r2SCAN+rVV10 and r2SCAN run on RhSF (P3m1) finished: longitudinal piezoelectric e constant maximised over direction = 0.28 C/m², longitudinal piezoelectric d constant maximised over direction = 3.7 pC/N, max. shear d coefficient = 4.9 pC/N, magnitude of the piezoelectric charge constant under hydrostatic pressure = 7.4 pC/N, highest longitudinal piezoelectric coefficient g = 78.0 mV m/N, max. thickness-mode k² = 3.6 %
r2SCAN+U and HSE06 run on CaLaCrTiO6 (Pc) finished: longitudinal piezoelectric e constant maximised over direction = 0.35 C/m², longitudinal piezoelectric d constant maximised over direction = 2.0 pC/N, max. shear d coefficient = 2.8 pC/N, magnitude of the piezoelectric charge constant under hydrostatic pressure = 0.4 pC/N, highest longitudinal piezoelectric coefficient g = 8.2 mV m/N, max. thickness-mode k² = 0.2 %
r2SCAN+U and HSE06 run on ZrV3O9 (Cc) finished: longitudinal piezoelectric e constant maximised over direction = 0.26 C/m², longitudinal piezoelectric d constant maximised over direction = 4.1 pC/N, max. shear d coefficient = 5.8 pC/N, magnitude of the piezoelectric charge constant under hydrostatic pressure = 5.4 pC/N, highest longitudinal piezoelectric coefficient g = 32.6 mV m/N, max. thickness-mode k² = 1.0 %
DFT (r2SCAN) run on ZnO (R3m) finished: longitudinal piezoelectric e constant maximised over direction = 1.17 C/m², longitudinal piezoelectric d constant maximised over direction = 10.0 pC/N, max. shear d coefficient = 15.2 pC/N, magnitude of the piezoelectric charge constant under hydrostatic pressure = 0.0 pC/N, highest longitudinal piezoelectric coefficient g = 98.1 mV m/N, max. thickness-mode k² = 6.7 %
DFT (r2SCAN) run on AlSiCN (P3m1) finished: longitudinal piezoelectric e constant maximised over direction = 1.01 C/m², longitudinal piezoelectric d constant maximised over direction = 2.6 pC/N, max. shear d coefficient = 3.5 pC/N, magnitude of the piezoelectric charge constant under hydrostatic pressure = 0.5 pC/N, highest longitudinal piezoelectric coefficient g = 27.2 mV m/N, max. thickness-mode k² = 2.4 %
DFT (r2SCAN) run on Ta2RuPtSn2 (I-42d) finished: longitudinal piezoelectric e constant maximised over direction = 0.96 C/m², longitudinal piezoelectric d constant maximised over direction = 5.9 pC/N, max. shear d coefficient = 10.9 pC/N, magnitude of the piezoelectric charge constant under hydrostatic pressure = 0.0 pC/N, highest longitudinal piezoelectric coefficient g = 23.4 mV m/N, max. thickness-mode k² = 1.3 %
DFT (r2SCAN) run on Y3Au3Sb4 (I-43d) finished: longitudinal piezoelectric e constant maximised over direction = 1.09 C/m², longitudinal piezoelectric d constant maximised over direction = 12.5 pC/N, max. shear d coefficient = 21.7 pC/N, magnitude of the piezoelectric charge constant under hydrostatic pressure = 0.0 pC/N, highest longitudinal piezoelectric coefficient g = 42.7 mV m/N, max. thickness-mode k² = 2.9 %
r2SCAN and HSE06 run on Gd3MnGaS7 (P63) finished: longitudinal piezoelectric e constant maximised over direction = 1.26 C/m², longitudinal piezoelectric d constant maximised over direction = 19.0 pC/N, max. shear d coefficient = 19.3 pC/N, magnitude of the piezoelectric charge constant under hydrostatic pressure = 7.7 pC/N, highest longitudinal piezoelectric coefficient g = 107 mV m/N, max. thickness-mode k² = 10.0 %
r2SCAN+U and HSE06 run on Zn2MnF6 (R3) finished: longitudinal piezoelectric e constant maximised over direction = 0.22 C/m², longitudinal piezoelectric d constant maximised over direction = 3.0 pC/N, max. shear d coefficient = 7.8 pC/N, magnitude of the piezoelectric charge constant under hydrostatic pressure = 2.6 pC/N, highest longitudinal piezoelectric coefficient g = 54.0 mV m/N, max. thickness-mode k² = 1.0 %
PBEsol+U run on Ag3FeF8 (P1) finished: longitudinal piezoelectric e constant maximised over direction = 0.12 C/m², longitudinal piezoelectric d constant maximised over direction = 5.8 pC/N, max. shear d coefficient = 11.9 pC/N, magnitude of the piezoelectric charge constant under hydrostatic pressure = 0.8 pC/N, highest longitudinal piezoelectric coefficient g = 103 mV m/N, max. thickness-mode k² = 0.6 %
DFT (r2SCAN) run on Ta2Rh2GaSb (I-42d) finished: longitudinal piezoelectric e constant maximised over direction = 0.37 C/m², longitudinal piezoelectric d constant maximised over direction = 2.1 pC/N, max. shear d coefficient = 3.9 pC/N, magnitude of the piezoelectric charge constant under hydrostatic pressure = 0.0 pC/N, highest longitudinal piezoelectric coefficient g = 9.0 mV m/N, max. thickness-mode k² = 0.2 %
DFT (r2SCAN) run on ZnIn2SnP4 (I-42m) finished: longitudinal piezoelectric e constant maximised over direction = 0.01 C/m², longitudinal piezoelectric d constant maximised over direction = 0.1 pC/N, max. shear d coefficient = 0.3 pC/N, magnitude of the piezoelectric charge constant under hydrostatic pressure = 0.0 pC/N, highest longitudinal piezoelectric coefficient g = 1.0 mV m/N, max. thickness-mode k² = 0.0 %
DFT (r2SCAN) run on GeO (P212121) finished: longitudinal piezoelectric e constant maximised over direction = 0.28 C/m², longitudinal piezoelectric d constant maximised over direction = 12.9 pC/N, max. shear d coefficient = 58.4 pC/N, magnitude of the piezoelectric charge constant under hydrostatic pressure = 0.0 pC/N, highest longitudinal piezoelectric coefficient g = 101 mV m/N, max. thickness-mode k² = 1.1 %
DFT (r2SCAN) run on BiScO3 (R3m) finished: longitudinal piezoelectric e constant maximised over direction = 2.23 C/m², longitudinal piezoelectric d constant maximised over direction = 31.2 pC/N, max. shear d coefficient = 64.3 pC/N, magnitude of the piezoelectric charge constant under hydrostatic pressure = 13.3 pC/N, highest longitudinal piezoelectric coefficient g = 151 mV m/N, max. thickness-mode k² = 23.5 %
DFT (r2SCAN) run on Y6Al2SiS14 (P3) finished: longitudinal piezoelectric e constant maximised over direction = 1.65 C/m², longitudinal piezoelectric d constant maximised over direction = 53.8 pC/N, max. shear d coefficient = 58.4 pC/N, magnitude of the piezoelectric charge constant under hydrostatic pressure = 12.9 pC/N, highest longitudinal piezoelectric coefficient g = 203 mV m/N, max. thickness-mode k² = 18.9 %
DFT (r2SCAN) run on chalcopyrite CuGaS2 finished: longitudinal piezoelectric e constant maximised over direction = 0.09 C/m², longitudinal piezoelectric d constant maximised over direction = 0.9 pC/N, max. shear d coefficient = 1.6 pC/N, magnitude of the piezoelectric charge constant under hydrostatic pressure = 0.0 pC/N, highest longitudinal piezoelectric coefficient g = 10.0 mV m/N, max. thickness-mode k² = 0.1 %
r2SCAN+U and HSE06 run on NaDyNiWO6 (P21) finished: longitudinal piezoelectric e constant maximised over direction = 0.67 C/m², longitudinal piezoelectric d constant maximised over direction = 3.1 pC/N, max. shear d coefficient = 6.8 pC/N, magnitude of the piezoelectric charge constant under hydrostatic pressure = 3.1 pC/N, highest longitudinal piezoelectric coefficient g = 23.6 mV m/N, max. thickness-mode k² = 1.3 %
r2SCAN+U and HSE06 run on ZnCoCr4O8 (F-43m) finished: longitudinal piezoelectric e constant maximised over direction = 0.03 C/m², longitudinal piezoelectric d constant maximised over direction = 0.1 pC/N, max. shear d coefficient = 0.2 pC/N, magnitude of the piezoelectric charge constant under hydrostatic pressure = 0.0 pC/N, highest longitudinal piezoelectric coefficient g = 1.7 mV m/N, max. thickness-mode k² = 0.0 %
r2SCAN+rVV10 and r2SCAN run on AgMg2InSe4 (I-42m) finished: longitudinal piezoelectric e constant maximised over direction = 0.25 C/m², longitudinal piezoelectric d constant maximised over direction = 6.0 pC/N, max. shear d coefficient = 10.5 pC/N, magnitude of the piezoelectric charge constant under hydrostatic pressure = 0.0 pC/N, highest longitudinal piezoelectric coefficient g = 80.7 mV m/N, max. thickness-mode k² = 1.1 %
DFT (r2SCAN) run on Be2GeSiP4 (I-4) finished: longitudinal piezoelectric e constant maximised over direction = 0.17 C/m², longitudinal piezoelectric d constant maximised over direction = 1.0 pC/N, max. shear d coefficient = 1.8 pC/N, magnitude of the piezoelectric charge constant under hydrostatic pressure = 0.0 pC/N, highest longitudinal piezoelectric coefficient g = 10.5 mV m/N, max. thickness-mode k² = 0.1 %
DFT (r2SCAN) run on SrSnTeO6 (P312) finished: longitudinal piezoelectric e constant maximised over direction = 0.17 C/m², longitudinal piezoelectric d constant maximised over direction = 1.4 pC/N, max. shear d coefficient = 2.8 pC/N, magnitude of the piezoelectric charge constant under hydrostatic pressure = 0.0 pC/N, highest longitudinal piezoelectric coefficient g = 16.2 mV m/N, max. thickness-mode k² = 0.1 %
r2SCAN and HSE06 run on LiO3 (Imm2) finished: longitudinal piezoelectric e constant maximised over direction = 0.22 C/m², longitudinal piezoelectric d constant maximised over direction = 6.3 pC/N, max. shear d coefficient = 15.9 pC/N, magnitude of the piezoelectric charge constant under hydrostatic pressure = 1.0 pC/N, highest longitudinal piezoelectric coefficient g = 82.1 mV m/N, max. thickness-mode k² = 0.6 %
r2SCAN+U and HSE06 run on NiGaCrO4 (P4122) finished: longitudinal piezoelectric e constant maximised over direction = 0.00 C/m², longitudinal piezoelectric d constant maximised over direction = 0.0 pC/N, max. shear d coefficient = 0.1 pC/N, magnitude of the piezoelectric charge constant under hydrostatic pressure = 0.0 pC/N, highest longitudinal piezoelectric coefficient g = 0.0 mV m/N, max. thickness-mode k² = 0.0 %
r2SCAN+U and HSE06 run on NiAl2O4 (P4122) finished: longitudinal piezoelectric e constant maximised over direction = 0.00 C/m², longitudinal piezoelectric d constant maximised over direction = 0.0 pC/N, max. shear d coefficient = 0.2 pC/N, magnitude of the piezoelectric charge constant under hydrostatic pressure = 0.0 pC/N, highest longitudinal piezoelectric coefficient g = 0.0 mV m/N, max. thickness-mode k² = 0.0 %